Relaxed structures from a DFT study of Nb on Pt's site in free-standing monolayer 1T-PtS2

They can include metastable forms and reference structures, such as a clean host or a free molecule. Learned potentials proposed many of the starting structures, and made any amorphous part.

A slab (NbPt24S50, charge +2, net moment 1 μB), relaxed in r2SCAN+rVV10:
75
Lattice="17.6178 0 0 -8.8089 15.2574 0 0 0 18" pbc="T T F"
S 15.66 1.057 7.47
S 8.811 1.005 7.743
S 12.343 0.991 7.741
S 7.033 4.071 7.732
S 10.572 4.073 7.718
S 14.12 4.055 7.737
S 5.267 7.136 7.748
S 8.802 7.147 7.729
S 10.578 10.196 7.734
S -5.273 13.235 7.723
S 8.786 13.241 7.665
S 1.675 0.978 7.85
S 5.283 1 7.753
S 0.01 4.034 7.76
S 3.487 4.041 7.773
S -1.752 7.109 7.768
S 1.743 7.109 7.779
S 12.355 7.128 7.75
S -3.513 10.179 7.766
S -0.002 10.163 7.783
S 3.507 10.185 7.779
S 7.042 10.254 7.766
S -1.754 13.213 7.763
S 1.759 13.206 7.775
S 5.262 13.219 7.752
Pt 3.521 -0.001 8.995
Pt 7.054 0 8.996
Pt 10.569 0 8.997
Pt 14.091 0 8.999
Nb 17.1 0.002 9.002
Pt 1.752 3.017 9.041
Pt 5.284 3.041 8.991
Pt 15.854 2.996 8.979
Pt 8.805 3.058 8.969
Pt 12.325 3.05 8.966
Pt -0.005 6.076 9.019
Pt 3.52 6.09 9.005
Pt 7.042 6.113 8.978
Pt 10.567 6.113 8.968
Pt 14.1 6.085 8.997
Pt -1.766 9.144 9.014
Pt 1.758 9.144 9.024
Pt -5.289 9.166 8.987
Pt 5.291 9.171 8.996
Pt 8.804 9.18 8.974
Pt -7.056 12.239 8.954
Pt -3.525 12.215 9
Pt -0.004 12.199 9.023
Pt 3.516 12.206 9.029
Pt 7.045 12.26 9.02
S -7.131 14.277 10.147
S 7.054 2.044 10.228
S 14.069 2.039 10.246
S 10.567 2.052 10.219
S -1.767 5.004 10.229
S 5.295 5.077 10.226
S 8.807 5.093 10.208
S 12.315 5.072 10.214
S -3.542 8.12 10.244
S 3.546 8.127 10.242
S 7.057 8.146 10.225
S 10.553 8.147 10.213
S -5.32 11.215 10.22
S 8.82 11.221 10.236
S -3.526 14.256 10.239
S 0.002 14.252 10.25
S -0.022 2.019 10.335
S 3.536 2.02 10.269
S 1.77 5.061 10.259
S -0.006 8.11 10.263
S -1.776 11.185 10.26
S 1.763 11.183 10.274
S 5.311 11.2 10.258
S 3.533 14.266 10.255
S 6.851 14.199 10.53

A slab (NbPt24S50, net moment 1 μB), relaxed in r2SCAN+rVV10:
75
Lattice="17.6178 0 0 -8.8089 15.2574 0 0 0 18" pbc="T T F"
S 1.841 1.1 7.531
S 8.775 13.113 7.534
S 3.531 4.098 7.648
S 7.024 10.147 7.648
S 5.221 1.003 7.679
S 8.793 1.014 7.655
S 12.353 1.007 7.664
S 15.92 0.98 7.686
S -0.003 4.08 7.656
S 7.044 4.066 7.651
S 10.579 4.064 7.66
S 14.113 4.055 7.665
S -1.767 7.129 7.66
S 1.757 7.13 7.669
S 5.279 7.122 7.658
S 8.809 7.123 7.653
S 12.326 7.135 7.658
S -3.542 10.196 7.67
S -0.015 10.178 7.667
S 3.512 10.168 7.668
S 10.55 10.234 7.683
S -5.32 13.242 7.686
S -1.793 13.225 7.668
S 1.751 13.221 7.658
S 5.273 13.218 7.654
Pt 3.473 0.012 8.943
Pt 7.021 0.007 8.903
Pt 10.574 0.001 8.896
Pt -1.734 3.027 8.909
Pt 8.81 3.05 8.899
Pt 12.348 3.042 8.905
Pt 1.77 3.08 8.885
Pt 5.277 3.058 8.897
Pt -0.008 6.108 8.907
Pt 3.518 6.114 8.911
Pt 7.046 6.102 8.896
Pt 10.572 6.102 8.901
Pt 14.094 6.099 8.899
Pt -1.779 9.163 8.907
Pt 1.747 9.162 8.914
Pt 5.271 9.151 8.911
Pt 8.798 9.157 8.9
Pt 12.312 9.172 8.906
Pt -3.549 12.22 8.925
Pt -0.017 12.215 8.905
Pt 3.515 12.208 8.905
Pt 7.025 12.181 8.885
Pt 10.534 12.243 8.946
Nb -8.47 15.062 8.944
Pt 5.32 15.244 8.907
S 7.041 2.04 10.145
S 10.575 2.032 10.142
S 14.118 2.019 10.145
S -1.768 5.082 10.144
S 5.288 5.085 10.14
S 8.811 5.083 10.141
S 12.335 5.081 10.143
S -3.546 8.142 10.141
S 7.047 8.133 10.141
S 10.561 8.139 10.148
S 3.523 14.246 10.141
S -0.016 14.257 10.138
S 0.042 2.057 10.168
S 3.514 2.063 10.16
S 1.754 5.104 10.159
S -0.02 8.146 10.154
S 3.507 8.145 10.165
S -5.323 11.201 10.167
S -1.78 11.199 10.159
S 1.743 11.201 10.153
S 5.263 11.183 10.159
S 8.778 11.181 10.162
S 7.047 14.19 10.167
S -3.552 14.266 10.165
S -6.888 14.149 10.469

A slab (NbPt24S50, net moment 1 μB), relaxed in r2SCAN+rVV10:
75
Lattice="17.6178 0 0 -8.8089 15.2574 0 0 0 18" pbc="T T F"
S 15.682 1.112 7.535
S 12.347 0.992 7.835
S 1.75 1.064 7.832
S 0.017 4.076 7.84
S 3.533 4.072 7.838
S 7.053 4.055 7.843
S 10.577 4.058 7.84
S 14.118 4.059 7.836
S 5.289 7.111 7.83
S 8.818 7.112 7.843
S 7.043 10.152 7.837
S 5.281 13.195 7.837
S 8.758 13.2 7.832
S 5.275 1.009 7.858
S 8.812 1 7.86
S -1.765 7.119 7.856
S 1.748 7.123 7.857
S 12.344 7.116 7.861
S -3.537 10.175 7.861
S -0.015 10.173 7.86
S 3.508 10.171 7.856
S 10.567 10.175 7.858
S -5.319 13.236 7.859
S -1.778 13.223 7.861
S 1.755 13.216 7.854
Pt 3.478 0.011 9.094
Nb 17.268 0.195 9.056
Pt -1.739 3.017 9.058
Pt 5.282 3.049 9.091
Pt 8.813 3.042 9.092
Pt 12.344 3.038 9.075
Pt 1.771 3.074 9.113
Pt -0.001 6.1 9.102
Pt 3.525 6.105 9.085
Pt 7.05 6.095 9.081
Pt 10.575 6.094 9.092
Pt 14.102 6.086 9.098
Pt 5.279 9.142 9.084
Pt 8.804 9.149 9.091
Pt -1.774 9.155 9.104
Pt 1.751 9.154 9.102
Pt 12.321 9.159 9.105
Pt -3.55 12.215 9.1
Pt -0.013 12.207 9.102
Pt 3.52 12.198 9.099
Pt 7.027 12.177 9.111
Pt 10.533 12.229 9.094
Pt 1.774 15.25 9.095
Pt 5.321 15.245 9.056
Pt -1.777 15.255 9.104
S 3.524 2.04 10.344
S 7.046 2.036 10.34
S 10.588 2.032 10.331
S 14.114 2.015 10.316
S -1.753 5.025 10.322
S 1.774 5.108 10.35
S 5.286 5.088 10.327
S 8.81 5.079 10.33
S 12.337 5.061 10.332
S -3.529 8.122 10.347
S -0.01 8.133 10.349
S 3.519 8.134 10.338
S 7.039 8.126 10.327
S 10.562 8.128 10.34
S -5.316 11.202 10.339
S -1.78 11.193 10.345
S 1.755 11.19 10.348
S 5.267 11.158 10.348
S 8.798 11.176 10.343
S 0.004 14.243 10.345
S -7.123 14.278 10.316
S -3.556 14.251 10.339
S 3.574 14.253 10.319
S 0.022 2.143 10.465
S 6.957 14.157 10.465

A slab (NbPt24S50, charge +1), relaxed in r2SCAN+rVV10:
75
Lattice="17.6178 0 0 -8.8089 15.2574 0 0 0 18" pbc="T T F"
S 15.711 1.054 7.481
S 12.358 0.99 7.749
S 0.011 4.053 7.749
S 7.035 4.067 7.743
S 10.576 4.063 7.737
S 14.124 4.05 7.746
S 5.281 7.139 7.746
S 8.811 7.134 7.742
S 10.582 10.172 7.74
S -5.297 13.231 7.746
S 8.819 13.219 7.665
S 1.686 1.012 7.766
S 5.254 1.007 7.758
S 8.807 1.005 7.752
S 3.493 4.057 7.762
S -1.758 7.112 7.762
S 1.747 7.122 7.765
S 12.353 7.116 7.761
S -3.522 10.169 7.763
S -0.005 10.171 7.771
S 3.516 10.193 7.766
S 7.057 10.246 7.769
S -1.771 13.218 7.762
S 1.763 13.215 7.766
S 5.286 13.225 7.751
Pt 3.467 0.001 8.997
Pt 7.027 0.001 8.996
Pt 10.574 0 8.997
Pt 14.121 0.001 8.997
Pt 1.753 3.043 9.022
Pt 5.272 3.049 8.992
Pt 12.336 3.044 8.979
Pt 15.873 3 8.975
Pt 8.802 3.051 8.984
Pt 0.001 6.09 9.007
Pt 3.522 6.103 8.993
Pt 7.045 6.109 8.983
Pt 10.571 6.102 8.985
Pt 14.104 6.081 9.002
Pt -1.765 9.15 9.01
Pt -5.287 9.155 9.001
Pt 1.762 9.156 9.009
Pt 5.295 9.177 8.993
Pt 8.81 9.169 8.987
Pt -3.537 12.21 9
Pt -0.007 12.207 9.01
Pt 3.527 12.214 9.015
Pt 10.561 12.217 8.974
Pt 7.064 12.257 9.019
Nb 8.395 15.255 9.003
S 3.513 2.027 10.248
S 7.038 2.041 10.231
S 10.572 2.043 10.228
S 14.095 2.034 10.244
S -1.752 5.013 10.225
S 5.287 5.089 10.231
S 8.804 5.087 10.222
S 12.325 5.066 10.229
S -3.528 8.119 10.247
S 3.544 8.142 10.233
S 7.051 8.146 10.231
S 10.556 8.136 10.229
S -5.315 11.202 10.232
S -1.774 11.191 10.25
S 5.314 11.207 10.25
S 8.819 11.205 10.246
S -7.123 14.249 10.228
S -3.554 14.252 10.235
S -0.003 14.254 10.241
S 3.549 14.268 10.244
S 0.012 2.039 10.331
S 1.774 5.088 10.256
S 0.002 8.125 10.252
S 1.767 11.195 10.257
S 6.896 14.2 10.519

A slab (NbPt24S50, net moment 1 μB), relaxed in HSE06:
75
Lattice="17.6268 0 0 -8.8134 15.2653 0 0 0 18" pbc="T T F"
S 15.696 1.116 7.552
S 1.77 1.084 7.845
S 8.759 13.192 7.847
S 5.285 1.019 7.88
S 8.821 1.006 7.886
S 12.357 0.998 7.857
S 0.023 4.087 7.87
S 3.532 4.081 7.873
S 7.059 4.065 7.872
S 10.585 4.066 7.866
S 14.128 4.066 7.857
S -1.762 7.128 7.884
S 1.753 7.133 7.892
S 5.292 7.121 7.867
S 8.823 7.12 7.873
S 12.353 7.124 7.886
S -3.536 10.184 7.885
S -0.01 10.183 7.89
S 3.512 10.181 7.892
S 7.046 10.166 7.873
S 10.573 10.18 7.881
S -5.318 13.247 7.879
S -1.774 13.235 7.885
S 1.76 13.227 7.883
S 5.286 13.202 7.87
Nb 17.306 0.188 9.03
Pt 3.487 0.018 9.093
Pt 7.04 0.003 9.108
Pt -1.738 3.029 9.061
Pt 8.82 3.049 9.097
Pt 12.354 3.045 9.078
Pt 1.775 3.083 9.122
Pt 5.289 3.056 9.099
Pt -3.516 6.094 9.101
Pt 0.002 6.11 9.113
Pt 3.528 6.114 9.101
Pt 7.055 6.104 9.093
Pt 10.583 6.102 9.098
Pt -1.773 9.165 9.11
Pt 1.754 9.164 9.116
Pt 5.283 9.152 9.101
Pt 8.811 9.157 9.1
Pt 12.331 9.167 9.108
Pt -3.548 12.226 9.102
Pt -0.01 12.218 9.11
Pt 3.523 12.209 9.113
Pt 7.031 12.186 9.122
Pt 10.542 12.237 9.094
Pt 1.779 15.263 9.101
Pt 5.322 15.257 9.06
S 3.527 2.045 10.327
S 7.053 2.042 10.325
S 10.598 2.039 10.314
S 14.124 2.023 10.295
S -1.753 5.031 10.308
S 1.774 5.118 10.346
S 5.291 5.095 10.32
S 8.818 5.086 10.317
S 12.346 5.068 10.314
S -3.529 8.131 10.331
S -0.011 8.144 10.34
S 3.522 8.144 10.334
S 7.046 8.136 10.32
S 10.572 8.136 10.325
S -5.315 11.213 10.32
S -1.78 11.205 10.329
S 1.755 11.203 10.34
S 5.268 11.17 10.346
S 8.806 11.188 10.328
S -7.114 14.285 10.295
S -3.554 14.262 10.32
S 0.008 14.256 10.331
S 3.581 14.268 10.308
S 0.026 2.15 10.448
S 6.966 14.169 10.446

A slab (NbPt24S50, charge -1, net moment 2 μB), relaxed in r2SCAN+rVV10:
75
Lattice="17.6178 0 0 -8.8089 15.2574 0 0 0 18" pbc="T T F"
S 15.735 1.109 7.48
S 12.22 1.068 7.662
S 10.567 4.073 7.745
S 5.269 1.022 7.776
S 8.798 1.017 7.758
S 1.738 1.051 7.788
S 0.026 4.074 7.772
S 3.535 4.076 7.766
S 7.044 4.067 7.762
S 14.126 4.056 7.752
S -1.754 7.118 7.769
S 1.758 7.123 7.779
S 5.292 7.117 7.761
S 8.815 7.113 7.762
S 12.345 7.119 7.779
S -3.53 10.177 7.774
S -0.003 10.174 7.767
S 3.525 10.173 7.777
S 7.052 10.151 7.769
S 10.573 10.18 7.794
S -5.316 13.24 7.795
S -1.775 13.232 7.775
S 1.768 13.224 7.76
S 5.329 13.202 7.788
S 8.773 13.2 7.788
Pt 3.485 0.012 9.03
Pt 7.033 0.002 9.02
Pt 10.575 0.007 8.986
Pt -1.741 3.021 8.987
Pt 12.336 3.042 8.974
Pt 5.281 3.052 9.019
Pt 8.81 3.05 9
Pt -3.51 6.086 9.009
Pt 0.005 6.102 9.024
Pt 3.528 6.108 9.014
Pt 7.052 6.1 9.009
Pt 10.578 6.1 9.012
Pt 5.287 9.15 9.017
Pt 8.816 9.147 9.024
Pt -5.286 9.159 9.027
Pt -1.764 9.158 9.013
Pt 1.761 9.161 9.018
Pt -3.539 12.216 9.02
Pt -0.002 12.213 9.007
Pt 3.535 12.213 9.012
Pt 10.546 12.229 9.042
Pt 5.375 15.245 8.974
Nb 17.226 0.163 9.08
Pt 1.77 3.07 9.051
Pt 7.049 12.174 9.07
S 10.584 2.038 10.227
S 14.098 2.009 10.204
S -1.753 5.037 10.243
S 8.816 5.083 10.249
S 3.561 14.281 10.205
S 3.53 2.039 10.278
S 7.05 2.036 10.255
S 1.776 5.112 10.277
S 5.288 5.092 10.259
S 12.347 5.067 10.251
S -3.516 8.124 10.26
S -0.004 8.142 10.264
S 3.521 8.142 10.265
S 7.049 8.129 10.259
S 10.579 8.134 10.273
S -5.294 11.197 10.27
S -1.765 11.195 10.254
S 1.76 11.201 10.254
S 5.27 11.168 10.277
S 8.824 11.163 10.297
S -3.547 14.242 10.271
S 0.012 14.24 10.258
S -7.1 14.276 10.267
S 0.014 2.146 10.41
S 7.077 14.087 10.52

A slab (NbPt24S50, charge -1), relaxed in r2SCAN+rVV10:
75
Lattice="17.6178 0 0 -8.8089 15.2574 0 0 0 18" pbc="T T F"
S 15.701 1.106 7.539
S 5.267 1.014 7.847
S 8.817 1.008 7.847
S 12.353 1.001 7.836
S 1.738 1.068 7.843
S 0.004 4.081 7.813
S 3.592 4.109 7.77
S 7.062 4.058 7.818
S 10.561 4.075 7.808
S 14.118 4.059 7.835
S -1.769 7.126 7.83
S 1.752 7.129 7.821
S 5.303 7.111 7.792
S 8.826 7.114 7.819
S 12.344 7.119 7.847
S 7.046 10.095 7.774
S -3.542 10.185 7.839
S -0.019 10.183 7.828
S 3.511 10.177 7.823
S 10.564 10.19 7.849
S -1.782 13.233 7.839
S 1.754 13.226 7.831
S 5.277 13.213 7.816
S 8.752 13.218 7.845
S -5.329 13.248 7.853
Pt -1.739 3.023 9.048
Pt 3.533 6.116 9.048
Pt 5.322 15.252 9.049
Pt 3.472 0.02 9.093
Pt 7.031 0.007 9.087
Nb 17.228 0.225 9.133
Pt 8.822 3.046 9.079
Pt 12.341 3.047 9.072
Pt 1.784 3.095 9.083
Pt 5.279 3.057 9.069
Pt -3.514 6.092 9.082
Pt 0.004 6.105 9.07
Pt 7.056 6.098 9.054
Pt 10.582 6.095 9.079
Pt 5.279 9.14 9.05
Pt -1.776 9.163 9.076
Pt 1.751 9.161 9.067
Pt 8.802 9.158 9.071
Pt 12.319 9.165 9.087
Pt -3.552 12.223 9.083
Pt -0.014 12.214 9.077
Pt 3.524 12.202 9.073
Pt 7.021 12.166 9.086
Pt 10.527 12.242 9.094
Pt 1.776 15.254 9.083
S 7.046 2.041 10.328
S 10.589 2.033 10.327
S 14.155 2.001 10.326
S 3.534 2.051 10.33
S -1.743 5.04 10.301
S 1.784 5.116 10.305
S 5.286 5.098 10.295
S 8.814 5.083 10.31
S 12.343 5.071 10.327
S -3.527 8.132 10.326
S -0.008 8.143 10.317
S 3.513 8.143 10.309
S 7.036 8.131 10.297
S 10.565 8.135 10.329
S -5.312 11.205 10.327
S -1.777 11.197 10.322
S 1.752 11.192 10.318
S 5.27 11.154 10.309
S 8.8 11.172 10.333
S 0.003 14.246 10.326
S 3.573 14.248 10.302
S -7.126 14.286 10.321
S -3.551 14.256 10.326
S 0.018 2.147 10.459
S 6.959 14.169 10.461

A slab (NbPt24S50, charge -1, net moment 2 μB), relaxed in r2SCAN+rVV10:
75
Lattice="17.6178 0 0 -8.8089 15.2574 0 0 0 18" pbc="T T F"
S 15.695 1.04 7.578
S 12.291 1.017 7.748
S 1.842 1.111 7.701
S 7.052 10.165 7.749
S 5.253 13.201 7.745
S 8.792 13.213 7.737
S 5.296 1.028 7.769
S 8.8 1.025 7.765
S 14.131 4.034 7.771
S 0.011 4.064 7.765
S 3.558 4.093 7.751
S 7.062 4.08 7.758
S 10.575 4.075 7.757
S -1.756 7.108 7.764
S 1.761 7.12 7.766
S 5.301 7.126 7.75
S 8.824 7.126 7.762
S 12.348 7.111 7.77
S -3.528 10.173 7.763
S -0.01 10.169 7.768
S 3.515 10.171 7.761
S 10.574 10.181 7.766
S -5.293 13.234 7.766
S -1.771 13.229 7.772
S 1.742 13.223 7.77
Pt 3.524 0.017 9.008
Pt 7.041 0.004 9.018
Nb -0.128 0.227 8.993
Pt -1.729 2.998 9.004
Pt 12.335 3.043 9.001
Pt 1.798 3.09 9.033
Pt 5.297 3.063 9.006
Pt 8.815 3.057 9.009
Pt -3.508 6.078 9.009
Pt 0.007 6.098 9.016
Pt 3.538 6.119 9.004
Pt 7.059 6.114 9.004
Pt 10.581 6.106 9.012
Pt -1.768 9.148 9.009
Pt -5.286 9.159 9.01
Pt 1.755 9.153 9.012
Pt 5.287 9.162 9
Pt 8.812 9.168 9.006
Pt -7.061 12.232 9.004
Pt -3.535 12.212 9.011
Pt -0.014 12.203 9.017
Pt 3.51 12.203 9.01
Pt 7.034 12.214 9.001
Pt 5.237 15.247 8.976
Pt 1.743 15.254 9.014
S 14.098 2.023 10.246
S -1.746 5.034 10.242
S 5.297 5.103 10.249
S 7.048 8.151 10.247
S -5.296 11.194 10.249
S 5.274 11.188 10.246
S 8.806 11.205 10.245
S 7.053 2.042 10.257
S 10.575 2.036 10.252
S 3.558 2.051 10.266
S 1.784 5.122 10.268
S 8.817 5.094 10.253
S 12.344 5.075 10.255
S -3.522 8.12 10.251
S -0.006 8.137 10.264
S 10.574 8.144 10.257
S 3.524 8.15 10.255
S -1.774 11.181 10.259
S 1.748 11.184 10.263
S -3.52 14.234 10.266
S -0.011 14.231 10.27
S 3.489 14.223 10.266
S 6.932 14.219 10.302
S -7.032 14.253 10.267
S 0.064 2.182 10.422

A slab (NbPt24S50, charge -1, net moment 2 μB), relaxed in r2SCAN+rVV10:
75
Lattice="17.6178 0 0 -8.8089 15.2574 0 0 0 18" pbc="T T F"
S 15.76 1.15 7.578
S 1.765 1.039 7.734
S 0.006 4.11 7.74
S 3.535 4.071 7.742
S 10.571 4.064 7.75
S 14.075 4.109 7.741
S 5.291 7.107 7.742
S 8.81 7.105 7.749
S 7.048 10.133 7.743
S 8.775 13.111 7.698
S 5.281 1.012 7.76
S 8.828 1.011 7.762
S 12.386 1.007 7.766
S 7.052 4.055 7.753
S -1.768 7.14 7.762
S 1.762 7.131 7.753
S 12.325 7.128 7.759
S -3.53 10.179 7.765
S 0 10.184 7.759
S 3.527 10.176 7.758
S 10.571 10.159 7.762
S -5.295 13.228 7.761
S -1.762 13.23 7.755
S 1.78 13.228 7.756
S 5.3 13.221 7.759
Pt 3.498 0.002 9.001
Pt 7.046 0.002 9.002
Pt 10.604 0.002 9.002
Pt 14.161 0.003 9
Nb 17.361 0.002 9.002
Pt 5.278 3.046 8.999
Pt 8.815 3.044 9.004
Pt -1.774 3.103 8.972
Pt 1.751 3.061 8.997
Pt 12.344 3.057 8.995
Pt -3.527 6.124 9.008
Pt -0.001 6.12 9.003
Pt 3.521 6.101 8.992
Pt 7.047 6.091 8.995
Pt 10.572 6.098 9.001
Pt 5.283 9.138 8.996
Pt 8.808 9.142 8.999
Pt -5.288 9.161 9.012
Pt -1.762 9.171 9.009
Pt 1.764 9.164 9.003
Pt -3.53 12.216 9.004
Pt 0.006 12.217 9.001
Pt 3.536 12.206 9.008
Pt 7.037 12.161 9.027
Pt 10.561 12.2 9.003
S 3.512 2.032 10.24
S 7.046 2.032 10.249
S 10.589 2.033 10.248
S 14.11 2.042 10.241
S 1.761 5.1 10.239
S 5.278 5.082 10.239
S 8.809 5.078 10.245
S 12.336 5.085 10.246
S 3.516 8.134 10.246
S 7.041 8.122 10.241
S -3.529 14.25 10.243
S 0.019 14.251 10.243
S 3.579 14.256 10.236
S -0.038 2.148 10.299
S -1.761 5.125 10.258
S 10.57 8.131 10.25
S -3.517 8.155 10.263
S 0.002 8.156 10.254
S -5.275 11.192 10.26
S -1.757 11.206 10.251
S 1.764 11.197 10.254
S 5.27 11.156 10.259
S 8.815 11.153 10.26
S -7.046 14.222 10.264
S 6.953 14.115 10.422

A slab (NbPt24S50, charge -1, net moment 2 μB), relaxed in HSE06:
75
Lattice="17.6268 0 0 -8.8134 15.2653 0 0 0 18" pbc="T T F"
S 15.706 1.036 7.627
S 1.869 1.116 7.72
S 8.787 13.172 7.728
S 5.307 1.037 7.773
S 8.804 1.031 7.77
S 12.292 1.026 7.752
S 14.128 4.043 7.781
S 0.014 4.068 7.789
S 3.555 4.097 7.769
S 7.066 4.086 7.77
S 10.579 4.08 7.771
S -1.761 7.112 7.774
S 1.761 7.123 7.781
S 5.301 7.128 7.766
S 8.826 7.129 7.776
S 12.349 7.118 7.78
S -3.533 10.178 7.772
S -0.01 10.175 7.773
S 3.516 10.173 7.775
S 7.05 10.162 7.764
S 10.575 10.186 7.778
S -5.294 13.243 7.783
S -1.772 13.238 7.778
S 1.743 13.231 7.776
S 5.255 13.211 7.768
Pt 3.54 0.019 9.004
Pt 7.049 0.005 9.004
Pt 10.557 -0.001 8.999
Nb -0.077 0.135 9
Pt -1.741 3.015 9
Pt 12.34 3.048 8.991
Pt 1.799 3.094 9.026
Pt 5.302 3.068 8.998
Pt 8.818 3.061 8.999
Pt -3.514 6.086 9
Pt 0.004 6.103 9.009
Pt 3.536 6.123 9.001
Pt 7.06 6.118 8.999
Pt 10.584 6.11 9.005
Pt -5.291 9.165 9
Pt -1.77 9.155 8.996
Pt 1.754 9.159 9.002
Pt 5.285 9.164 8.997
Pt 8.813 9.17 9
Pt -7.062 12.231 9
Pt -3.535 12.218 9.001
Pt -0.014 12.21 9.002
Pt 3.506 12.207 9.002
Pt 7.027 12.209 8.996
Pt 5.234 15.254 8.974
S 7.059 2.042 10.226
S 10.578 2.037 10.219
S 14.097 2.021 10.211
S 3.558 2.055 10.232
S -1.752 5.051 10.219
S 1.779 5.133 10.248
S 5.297 5.106 10.224
S 8.82 5.096 10.228
S 12.348 5.081 10.227
S -3.525 8.13 10.221
S -0.01 8.144 10.229
S 10.579 8.149 10.229
S 3.519 8.156 10.231
S 7.049 8.154 10.223
S -5.295 11.2 10.222
S -1.773 11.187 10.224
S 1.742 11.189 10.23
S 5.262 11.188 10.227
S 8.805 11.207 10.217
S -3.512 14.241 10.236
S -0.01 14.238 10.234
S 3.488 14.235 10.231
S -6.987 14.242 10.271
S 6.914 14.206 10.278
S 0.063 2.181 10.373

A slab (NbPt24S50, charge -1, net moment 2 μB), relaxed in HSE06:
75
Lattice="17.6268 0 0 -8.8134 15.2653 0 0 0 18" pbc="T T F"
S 15.747 1.108 7.494
S 12.2 1.087 7.66
S 5.277 1.027 7.802
S 8.791 1.02 7.781
S 1.753 1.064 7.807
S 0.031 4.081 7.799
S 3.527 4.077 7.808
S 7.039 4.072 7.795
S 10.561 4.083 7.768
S 14.127 4.062 7.764
S -1.754 7.123 7.79
S 1.758 7.127 7.814
S 5.289 7.119 7.799
S 8.812 7.115 7.793
S 12.346 7.122 7.799
S -3.534 10.181 7.793
S -0.001 10.178 7.792
S 3.526 10.174 7.811
S 7.048 10.152 7.803
S 10.574 10.178 7.814
S -5.319 13.247 7.811
S -1.776 13.24 7.793
S 1.769 13.23 7.782
S 5.338 13.194 7.819
S 8.769 13.179 7.803
Pt 3.489 0.012 9.029
Pt 7.038 0.003 9.023
Pt 10.577 0.011 8.981
Pt -1.747 3.029 8.981
Pt 12.335 3.049 8.965
Pt 5.282 3.054 9.031
Pt 8.809 3.054 9.004
Pt -3.515 6.091 9.007
Pt 0.002 6.107 9.032
Pt 3.525 6.112 9.033
Pt 7.051 6.103 9.024
Pt 10.58 6.103 9.016
Pt 8.818 9.149 9.031
Pt -5.29 9.163 9.027
Pt -1.767 9.163 9.014
Pt 1.759 9.167 9.03
Pt 5.285 9.152 9.034
Pt -3.541 12.222 9.017
Pt -0.002 12.22 9.008
Pt 3.536 12.22 9.02
Pt 10.552 12.229 9.04
Pt 5.375 15.252 8.967
Nb 17.261 0.145 9.053
Pt 1.767 3.074 9.062
Pt 7.053 12.169 9.083
S 7.053 2.036 10.243
S 10.588 2.041 10.201
S 14.096 2.018 10.167
S -1.762 5.038 10.223
S 8.82 5.085 10.238
S 12.352 5.074 10.23
S -3.519 8.129 10.239
S -5.294 11.202 10.249
S -1.769 11.201 10.233
S 1.756 11.211 10.241
S -3.546 14.248 10.249
S 0.008 14.246 10.239
S -7.09 14.277 10.243
S 3.567 14.297 10.174
S 3.526 2.037 10.264
S 1.767 5.119 10.275
S 5.287 5.094 10.256
S -0.011 8.149 10.252
S 3.516 8.147 10.262
S 7.051 8.134 10.254
S 10.586 8.137 10.256
S 5.264 11.173 10.274
S 8.833 11.162 10.281
S 0.01 2.155 10.388
S 7.111 14.073 10.506

A slab (NbPt24S50, charge -1), relaxed in HSE06:
75
Lattice="17.6268 0 0 -8.8134 15.2653 0 0 0 18" pbc="T T F"
S 15.698 1.114 7.566
S 3.606 4.117 7.819
S 5.309 7.112 7.846
S 7.051 10.085 7.82
S 5.277 1.017 7.894
S 8.82 1.009 7.894
S 12.353 1.003 7.869
S 1.759 1.082 7.877
S 0.006 4.087 7.858
S 7.073 4.061 7.873
S 10.574 4.072 7.867
S 14.121 4.065 7.869
S -1.77 7.13 7.874
S 1.756 7.133 7.87
S 8.833 7.11 7.873
S 12.35 7.123 7.894
S -3.543 10.188 7.885
S -0.018 10.187 7.873
S 3.515 10.178 7.87
S 10.572 10.187 7.894
S -1.781 13.24 7.884
S 1.754 13.233 7.874
S 5.277 13.217 7.859
S 8.756 13.201 7.878
S -5.327 13.252 7.897
Pt 3.478 0.021 9.114
Pt 7.037 0.004 9.115
Nb 17.253 0.215 9.121
Pt -1.746 3.03 9.06
Pt 8.826 3.047 9.11
Pt 12.352 3.045 9.093
Pt 1.789 3.1 9.104
Pt 5.289 3.058 9.099
Pt -3.515 6.095 9.106
Pt 0.005 6.109 9.095
Pt 3.538 6.12 9.08
Pt 7.061 6.1 9.088
Pt 10.588 6.098 9.11
Pt 5.282 9.142 9.08
Pt -1.775 9.167 9.101
Pt 1.753 9.165 9.094
Pt 8.81 9.156 9.099
Pt 12.329 9.169 9.115
Pt -3.552 12.228 9.107
Pt -0.012 12.219 9.101
Pt 3.525 12.207 9.096
Pt 7.023 12.166 9.105
Pt 10.535 12.243 9.115
Pt 1.777 15.262 9.106
Pt 5.317 15.262 9.061
S 7.054 2.037 10.338
S 10.6 2.031 10.332
S 14.148 2.009 10.311
S 3.536 2.054 10.33
S -1.743 5.038 10.302
S 1.783 5.124 10.314
S 5.289 5.1 10.308
S 8.821 5.084 10.325
S 12.354 5.07 10.332
S -3.524 8.134 10.332
S -0.007 8.148 10.323
S 3.511 8.15 10.322
S 7.041 8.135 10.308
S 10.576 8.138 10.338
S -5.31 11.21 10.332
S -1.776 11.203 10.326
S 1.753 11.198 10.323
S 5.267 11.159 10.315
S 8.803 11.176 10.331
S 0.007 14.25 10.332
S -7.122 14.289 10.32
S -3.55 14.259 10.332
S 3.579 14.257 10.302
S 0.026 2.146 10.432
S 6.967 14.17 10.434
